{"compound": "tetragonal YPt2Zn", "space_group": "P4/mmm, no. 123", "method": "DFT-HSE06", "heat of formation [eV per atom]": -0.94}
{"compound": "rhombohedral Mg2Pb2SnS5", "space_group": "R3m, no. 160", "system": "under 1 GPa", "method": "DFT-r2SCAN", "remark": "without LO-TO splitting", "ω_max(Γ) [cm⁻¹]": 330}